Within r2SCAN, the recoil ejection of MoO from the surface of monolayer of MoS2, then modified (S replaced by 2 O: 8.6 per nm²) (MoO with its bridging ligands kicked collectively along the outward normal, 3 Mo–S + 3 Mo–O + 1 O–Mo bonds to the surface, Mo depth 3.35 Å below the top atom, cell area 1.40 nm², 0 K) is found to have an average QTAIM charge of the Mo atoms directly bonded to it before the impulse of 1.79 e, an average QTAIM charge of the O atoms directly bonded to it before the impulse of -0.90 e and an average QTAIM charge of the S atoms directly bonded to it before the impulse of -0.53 e.